Computed values

GaF3 (01-12) facet at its site of sixfold coordination, reaction Ga(C2H5)2* + F* + C2H6(g) → Ga(C2H5)3* + HF(g) at a top Ga atom (originally bonded to 6 F), surface unit cell of 2.01 nm² by HSE06-D3(BJ)//r2SCAN+rVV10 (remark: not checked against measurements; a state may be metastable) → reaction energy of ligand uptake 1.14 eV
fluorinated monoclinic HfO2(-111), with 18.3 F per nm², reaction Hf(acac)3* + F* + Hacac(g) → Hf(acac)4* + HF(g) at a top Hf atom (originally bonded to 6 F; already out on the surface, 6.3 Å from its lattice site), in a rebuilt form of the surface, 1.31 nm² cell by ωB97M-V//r2SCAN+rVV10 (remark: not checked against measurements; a state may be metastable; crowded by its periodic images; the surface has many rebuilt forms, and lower ones may exist; the surface is metastable, as it has a lower form) → reaction energy of ligand uptake 0.48 eV